Calculated properties

* monoclinic SnAg5 [C2/m]: r²SCAN formation enthalpy 0.02 eV atom⁻¹
* hexagonal LaC8 [P6/mmm]: PBEsol formation enthalpy -0.11 eV atom⁻¹
* Au3Cu [Pm-3m]: HSE06 (remark: doubtful: it includes the strain energy of another functional's geometry) formation enthalpy -0.05 eV atom⁻¹; vs expt.: Au3Cu (phase not stated): formation enthalpy -16.1 kJ/mol (298 K)
* BaBi5 [Immm]: r²SCAN formation enthalpy -0.32 eV atom⁻¹